Computed values

Within r2SCAN meta-GGA, tetragonal HoMn4Al8 in I4/mmm is found to have a field gradient Vzz (Mn) of -3.11 ×10²¹ V/m², a field gradient's asymmetry (Mn) of 0.42, a quadrupole coupling size (Mn) of 24.8 MHz and a highest NQR line (Mn) of 7.21 MHz. Within r²SCAN+rVV10, orthorhombic RhBr2Cl in Fddd is found to have a field gradient Vzz (Rh) of -0.77 ×10²¹ V/m², a field gradient's asymmetry (Rh) of 0.78, a field gradient Vzz (Br) of -45.1 ×10²¹ V/m², a field gradient's asymmetry (Br) of 0.25, a quadrupole coupling size (Br) of 337 MHz and a highest NQR line (Br) of 170 MHz.